Simulation summary

Calculations on Al3PAs2 [Imm2, orthorhombic] with DFT-LDA yield a hole mass (harmonic mean over directions) of 0.265 m_e. With r²SCAN+rVV10, we obtain for Nb2O5 [Pmmn, orthorhombic] (+1.5% (010) biaxial strain) a hole mass (harmonic mean over directions) of 2.119 m_e. With PBE+D3, we obtain for In4Se3S [P3m1] a hole mass (harmonic mean over directions) of 0.142 m_e. Calculations on NbAlO4 [P-4m2, tetragonal] with LAK (remark: doubtful) yield a hole mass (harmonic mean over directions) of 1.112 m_e. With PBEsol+SOC, we obtain for AlGa5P4As2 [Cm, monoclinic] a hole mass (harmonic mean over directions) of 0.193 m_e. With TPSS, we obtain for CuCsO2 [Cmcm, orthorhombic] (remark: doubtful) a hole mass (harmonic mean over directions) of 3.672 m_e. With GGA-PBE, we obtain for Be2Hg3Zn3S8 [P3m1] a hole mass (harmonic mean over directions) of 0.424 m_e. With GGA-PBEsol, we obtain for ZrO2 [C2/m, monoclinic] (cell parameters taken from TiO2) (remark: doubtful: a control may not isolate what it is meant to, or may not be quite as described) a hole mass (harmonic mean over directions) of 3.478 m_e.